First-principles data

Fe-microcline (FeKSi3O8), V_{O}⁰ center, O-rich chemical potentials
functional: r2SCAN+U
defect formation enthalpy ΔH_f: 5.32 eV

Na3BN2 (P21/c), neutral B vacancy, B-rich
functional: r²SCAN
defect formation enthalpy ΔH_f: 5.04 eV

Nb4Hf5C6 (C2/m), V_{C}⁰ center, C-rich chemical potentials
functional: r²SCAN
defect formation enthalpy ΔH_f: 2.61 eV

WTeO6 (R-3), V_{O}⁰ center, O-rich chemical potentials
functional: r²SCAN
defect formation enthalpy ΔH_f: 1.85 eV